{"formula": "Ag4Cd", "sg": "Immm", "xc": "PET-MAD-S 1.6 (machine-learned potential)", "cell volume per atom [Å³/atom]": 18.0}
{"formula": "Ga2PSb", "sg": "I-42d", "xc": "HSE12", "cell volume per atom [Å³/atom]": 24.1}
{"formula": "Nb₅WC₆", "sg": "P6̄m2, No. 187", "xc": "SevenNet-l3i5 (machine-learned potential)", "cell volume per atom [Å³/atom]": 11.6}
{"formula": "In₅N₄P", "sg": "R3m, No. 160", "case": "at 20 GPa", "xc": "r2SCAN+SOC", "cell volume per atom [Å³/atom]": 15.2}